With PET-OMat-S (machine-learned potential), we obtain for CaZn (space group Pm$\bar{3}$m) (remark: without LO-TO splitting) a highest Γ-point phonon frequency of 154 cm-1.
With DFT-LDA, we obtain for Ge$_3$Pb$_3$C$_2$ (space group R3m) an enthalpy of formation of 0.58 eV atom⁻¹.
With SevenNet-0 (machine-learned potential), we obtain for ScCuAg$_2$ (space group P4mm) an elastic stiffness coefficient c$_{44}$ of 21.00 GPa and a polycrystalline Poisson's ratio ν (Hill average) of 0.407.
Calculations on Pd$_2$CuSn$_4$ (space group R$\bar{3}$m) (+0.8% equibiaxial strain in (10$\bar{1}$0)) with MACE-MPA-0 (machine-learned potential) yield a mean atomic volume of 21.7 Å³/atom.
With DFT (PBEsol), we obtain for Ge5SiN8 (space group F-43m) (-1.5% biaxial strain in the (111) plane) a mean atomic volume of 9.4 Å³/atom.
With r2SCAN meta-GGA, we obtain for MgZn$_2$N$_2$ (space group P$\bar{3}$m1) (-1% equibiaxial strain in (0001)) a lattice strain Δd/d$_0$ of the (0001) planes of 0.934 %.
With HSE06 hybrid DFT, we obtain for SrLa$_2$Se$_3$ (space group P$\bar{3}$m1) a mean atomic volume of 28.9 Å³/atom.
Calculations on TaTi$_5$C$_3$ (space group R3) with WC (remark: doubtful: it includes the strain energy of another functional's geometry) yield an enthalpy of formation of -0.67 eV atom⁻¹.
Calculations on BaSr (space group P6$_3$/mmc) with DFT (PBEsol) yield a mean atomic volume of 55.0 Å³/atom.
With DFT (PBEsol), we obtain for Sr3AgPd2Zn3Ga3 (space group Cm) (remark: doubtful: it relaxed to a cell whose proportions differ from the given one's by over 8%) an enthalpy of formation of -0.43 eV atom⁻¹.
Calculations on B8 aluminium arsenide ((0001)-plane biaxial strain: +2.4%, cell clamped out of plane) with PET-MAD-S 1.6 (machine-learned potential) yield a lowest optical-branch frequency at the BZ center (negative for an imaginary mode) of 135.1 cm-1.
Calculations on BaTeS$_2$ (space group P4mm) with PET-OMAD-S (machine-learned potential) yield a mean atomic volume of 27.4 Å³/atom.
With HSE06 hybrid DFT, we obtain for delafossite YCuO2 (space group R-3m) (-1% uniaxial strain along [11-20]) a calculated VBM–CBM gap of 3.89 eV. In experiments on unstrained YCuO2 (phase not stated), the optical gap is 3.5 eV.
Calculations on HgZn$_2$Te$_3$ (space group P3m1) with PET-OMAD-S (machine-learned potential) yield a mean atomic volume of 30.1 Å³/atom.
With EAM (force field), we obtain for W$_3$Mo$_5$ (space group P4mm) a mean atomic volume of 15.8 Å³/atom.
With r2SCAN+SOC, we obtain for La$_2$Ge$_2$Te (space group R$\bar{3}$m) a calculated VBM–CBM gap of 0.00 eV.
With HSE06 hybrid DFT, we obtain for lithium metagallate (space group R$\bar{3}$m) a calculated direct band gap of 4.595 eV. Experimentally, LiGaO2 (orthorhombic, Pna21) has a band gap of 5.6 eV.
With RPA@r2SCAN, we obtain for SbSeCl (space group P2$_1$/m) (remark: doubtful: it includes the strain energy of another functional's geometry) an enthalpy of formation of -0.50 eV atom⁻¹.
Calculations on NiAu$_3$In$_8$ (space group Pm$\bar{3}$m) with r2SCAN meta-GGA yield a density of 9.629 g/cm^3, a nearest-neighbor distance averaged over all atoms of 2.723 angstrom, a lattice constant a of 6.467 angstrom, a mean bond length at the Au site for 8-fold coordination of 2.841 angstrom and a mean bond length at the Ni site for 8-fold coordination of 2.683 angstrom.
Calculations on ZrRh$_5$ (space group P2/m) with HSE06 hybrid DFT yield an electronic density of states near the Fermi level (within about 0.4 eV) of 0.711 states/eV per atom.
With SCAN+rVV10, we obtain for ScPdCu$_4$ (space group F$\bar{4}$3m) an enthalpy of formation of -0.38 eV atom⁻¹.
Calculations on TiCoMo (space group Imma) with PET-OMat-S (machine-learned potential) yield a lowest optical-branch frequency at the BZ center (negative for an imaginary mode) of 74.55 cm-1.
With HSE06 hybrid DFT, we obtain for LuGe$_2$TaO$_8$ (space group I$\bar{4}$) (keeping the ScGe$_2$TaO$_8$ lattice) a calculated VBM–CBM gap of 5.25 eV.
Calculations on rock-salt lead monoselenide (space group Fm$\bar{3}$m) (strained +3.6% in shear between [001] and [110]) with PET-OMat-S (machine-learned potential) yield an elastic strain energy of 1.563 meV atom⁻¹ and a shearing stress (τ) of 0.469 GPa.
With MACE-MPA-0+D3(BJ) (machine-learned potential), we obtain for Cd$_5$HgSe$_4$Te$_2$ (space group P3m1) (+4.5% uniaxial strain parallel to [11$\bar{2}$0]) a mean atomic volume of 31.4 Å³/atom.
Calculations on W$_2$Cr$_3$Fe (space group Amm2) with DFT (PBEsol) (remark: without LO-TO splitting) yield a highest Γ-point phonon frequency of 307 cm-1.
Calculations on CuGa$_3$As$_2$Se$_2$ (space group P$\bar{4}$m2) (under 1.5 GPa pressure) with r2SCAN meta-GGA yield a lowest optical-branch frequency at the BZ center (negative for an imaginary mode) of 56.03 cm-1.
With PET-OMat-S (machine-learned potential), we obtain for Zr$_2$TiCu (space group P4/mmm) an elastic stiffness coefficient c$_{44}$ of 64.72 GPa, a polycrystalline Poisson's ratio ν (Hill average) of 0.311, a polycrystalline longitudinal elastic wave velocity v$_l$ of 4.976 km s⁻¹, a speed of sound (shear waves, polycrystal) of 2.608 km s⁻¹ and a Debye temperature derived from elastic moduli of 326.6 K.
With DFT-LDA, we obtain for SnCd$_2$Zn$_2$Te$_5$ (space group R3m) an electron effective mass m* of 0.65 m_0.
Calculations on TiMo$_2$SiC$_4$ (space group P3m1) with HSE06 hybrid DFT yield a mean atomic volume of 11.9 Å³/atom.
With DFT-LDA, we obtain for Sr2SeH2 (space group P-3m1) a mean atomic volume of 21.1 Å³/atom.
With DFT (PBEsol), we obtain for Y$_2$Ir$_2$In (space group Immm) (-3% equibiaxial strain in (100)) (remark: without LO-TO splitting) a highest Γ-point phonon frequency of 206 cm-1.